DFT results

Q: What does r²SCAN+rVV10 give for a free-standing HfO2 slab (parent phase: polar orthorhombic Pca21, orientation: (101), cation layers: 8) (biaxially strained by -1.5%, positive and negative faces capped with OH⁻ and H⁺ respectively, 1 of each per 35 Å² cell, polar axis [001]) (remark: not checked against measurements)?
A: The ECN of cation layer 1 from the P+ surface is 5.3, the ECN of cation layer 2 from the P+ surface is 6.8, the ECN of cation layer 3 from the P+ surface is 6.8, the ECN of cation layer 4 from the P+ surface is 6.7, the ECN of cation layer 5 from the P+ surface is 6.8 and the ECN of cation layer 6 from the P+ surface is 6.8.